Calculated properties

* Ge2 Se5 Sr2 [P21/c, No. 14], antimony-on-selenium substitution, reduced coordinates (0.1, 0.09, 0.94), position 4e: DFT-HSE06 (remark: further charges may be stable) (−/+) level relative to the valence band maximum 1.26 eV, (−/+) level's depth below the conduction band minimum 0.89 eV
* Cu3 Sb4 Tb3 [I-43d, No. 220], copper-on-terbium antisite defect: DD-RSH-CAM (remark: further charges may be stable; 4f levels left out) (−/0) level relative to the valence band maximum 0.01 eV, (−/0) level's depth below the conduction band minimum 0.35 eV, (2−/−) level relative to the valence band maximum 0.05 eV, (2−/−) level's depth below the conduction band minimum 0.31 eV
* ordered AgTe0.5S1.5 [Cc, No. 9], nitrogen-on-sulfur substitution, 4a site at (0.23, 0.23, 0.1): r2SCAN with HSE06 band edges (remark: further charges may be stable) (+/2+) level relative to the valence band maximum 0.38 eV, (+/2+) level's depth below the conduction band minimum 1.89 eV, (−/+) level relative to the valence band maximum 0.56 eV, (−/+) level's depth below the conduction band minimum 1.71 eV
* Fe1 Pt1 Sb2 Ti2 [I-42d, No. 122], tellurium-on-antimony substitution: r2SCAN with HSE06 band edges (remark: further charges may be stable) (0/+) level relative to the valence band maximum 1.58 eV, (0/+) level's depth below the conduction band minimum 0.01 eV
* O4 Sn1 Ti1 [Cm, No. 8], tin interstitial: DFT-HSE06 (3+/4+) level relative to the valence band maximum 3.02 eV, (3+/4+) level's depth below the conduction band minimum 0.65 eV
* Bi1 Cu1 O8 W2 [P-1, No. 2], vacancy on the bismuth sublattice: r2SCAN with HSE06 band edges (remark: further charges may be stable) (3−/2−) level relative to the valence band maximum 0.59 eV, (3−/2−) level's depth below the conduction band minimum 1.76 eV
* O4 Ti1 Zn2 [P4322, No. 95], vacancy on the titanium sublattice: r2SCAN with HSE06 band edges (remark: further charges may be stable) (0/+) level relative to the valence band maximum 1.17 eV, (0/+) level's depth below the conduction band minimum 2.99 eV, (−/0) level relative to the valence band maximum 1.26 eV, (−/0) level's depth below the conduction band minimum 2.90 eV, (2−/−) level relative to the valence band maximum 1.69 eV, (2−/−) level's depth below the conduction band minimum 2.48 eV
* Hg1 Mg1 S4 Zn2 [I-42m, No. 121], vacancy on the mercury sublattice: r2SCAN with HSE06 band edges (remark: further charges may be stable) (0/2+) level relative to the valence band maximum 0.61 eV, (0/2+) level's depth below the conduction band minimum 2.07 eV, (2−/−) level relative to the valence band maximum 1.33 eV, (2−/−) level's depth below the conduction band minimum 1.34 eV
* half-Heusler TiCoSb [F-43m], C on Sb's site: r2SCAN with HSE06 band edges (+/3+) level relative to the valence band maximum 0.37 eV, (+/3+) level's depth below the conduction band minimum 1.04 eV, (0/+) level relative to the valence band maximum 0.47 eV, (0/+) level's depth below the conduction band minimum 0.94 eV, (−/0) level relative to the valence band maximum 0.48 eV, (−/0) level's depth below the conduction band minimum 0.92 eV
* Cs1 Ho1 K2 O8 P2 [P-3m1, No. 164], fluorine-on-oxygen substitution, 2d position, fractional coordinates 1/3, 2/3, 0.92: DFT-HSE06 (remark: 4f levels left out) (−/+) level relative to the valence band maximum 4.44 eV, (−/+) level's depth below the conduction band minimum 2.36 eV
* polar orthorhombic HfO2 [Pca21, No. 29], hafnium interstitial: r2SCAN with HSE06 band edges (remark: further charges may be stable) (3+/4+) level relative to the valence band maximum 3.58 eV, (3+/4+) level's depth below the conduction band minimum 2.50 eV, (+/3+) level relative to the valence band maximum 4.03 eV, (+/3+) level's depth below the conduction band minimum 2.06 eV, (0/+) level relative to the valence band maximum 4.33 eV, (0/+) level's depth below the conduction band minimum 1.75 eV
* Cu4 S16 Zr7 [R3m, No. 160], samarium-on-copper substitution, 3a site at (0, 0, 0.29): DFT-HSE06 (remark: further charges may be stable; 4f levels left out) (+/2+) level relative to the valence band maximum 1.06 eV, (+/2+) level's depth below the conduction band minimum 0.03 eV, (0/+) level relative to the valence band maximum 1.09 eV, (0/+) level's depth below the conduction band minimum 0.00 eV
* Ga1 In1 O4 Zn1 [Cmcm, No. 63], indium-on-zinc antisite defect: DFT-HSE06 (0/+) level relative to the valence band maximum 2.72 eV, (0/+) level's depth below the conduction band minimum 0.02 eV
* Bi2 O9 Si3 [P63/m, No. 176], silicon interstitial: r2SCAN with HSE06 band edges (2+/4+) level relative to the valence band maximum 2.68 eV, (2+/4+) level's depth below the conduction band minimum 2.40 eV, (+/2+) level relative to the valence band maximum 3.30 eV, (+/2+) level's depth below the conduction band minimum 1.79 eV, (2−/−) level relative to the valence band maximum 4.76 eV, (2−/−) level's depth below the conduction band minimum 0.32 eV
* Ba2 O1 Te1 [P4/nmm, No. 129], oxygen interstitial: DFT-HSE06 (remark: further charges may be stable) (2−/0) level relative to the valence band maximum 1.68 eV, (2−/0) level's depth below the conduction band minimum 0.93 eV
* rutile SnO2 [P42/mnm], N on O's site next to Ta on Sn's site: PBE0 (0/+) level relative to the valence band maximum 1.93 eV
* S1 Sr3 Te2 [I4/mmm, No. 139], lithium-on-strontium substitution, 2a site at (0, 0, 0): DFT-HSE06 (remark: further charges may be stable) (−/0) level relative to the valence band maximum 0.04 eV, (−/0) level's depth below the conduction band minimum 2.46 eV
* Cd1 Cs2 Se8 Sn3 [P212121, No. 19], vacancy on the tin sublattice, 4a site at (0.24, 0.44, 0.32): DFT-HSE06 (remark: further charges may be stable) (0/2+) level relative to the valence band maximum 1.10 eV, (0/2+) level's depth below the conduction band minimum 0.92 eV, (2−/0) level relative to the valence band maximum 1.69 eV, (2−/0) level's depth below the conduction band minimum 0.32 eV
* DyNbO4 [I41/a], N on O's site: r2SCAN with HSE06 band edges (remark: further charges may be stable; 4f levels left out) (2+/3+) level relative to the valence band maximum 1.65 eV, (2+/3+) level's depth below the conduction band minimum 3.81 eV, (+/2+) level relative to the valence band maximum 1.79 eV, (+/2+) level's depth below the conduction band minimum 3.67 eV, (0/+) level relative to the valence band maximum 1.87 eV, (0/+) level's depth below the conduction band minimum 3.59 eV
* HgCdS2 [Pmn21], Hg vacancy: DFT-HSE06 (remark: further charges may be stable) (2+/4+) level relative to the valence band maximum 0.26 eV, (2+/4+) level's depth below the conduction band minimum 0.98 eV, (0/2+) level relative to the valence band maximum 0.70 eV, (0/2+) level's depth below the conduction band minimum 0.54 eV, (2−/0) level relative to the valence band maximum 0.83 eV, (2−/0) level's depth below the conduction band minimum 0.41 eV
* Ba1 Hf1 N2 [P4/nmm, No. 129], lanthanum-on-barium substitution: r2SCAN with HSE06 band edges (0/+) level relative to the valence band maximum 2.28 eV, (0/+) level's depth below the conduction band minimum 0.01 eV
* Ca1 Mg3 N4 Si1 [I41/a, No. 88], hydrogen interstitial defect: DFT-HSE06 (−/+) level relative to the valence band maximum 2.30 eV, (−/+) level's depth below the conduction band minimum 1.40 eV
* Sr6YAl(BO3)6 [R-3], Li on Sr's site: DFT-HSE06 (remark: further charges may be stable) (−/0) level relative to the valence band maximum 0.89 eV, (−/0) level's depth below the conduction band minimum 5.94 eV
* w-AlN, vacancy on the aluminum sublattice paired with a zinc-on-aluminum substitution: DFT-HSE06 (remark: Zn_Al–v_Al can rearrange into a lower defect) (−/0) level relative to the valence band maximum 1.54 eV, (−/0) level's depth below the conduction band minimum 4.06 eV, (2−/−) level relative to the valence band maximum 2.30 eV, (2−/−) level's depth below the conduction band minimum 3.30 eV, (3−/2−) level relative to the valence band maximum 2.95 eV, (3−/2−) level's depth below the conduction band minimum 2.65 eV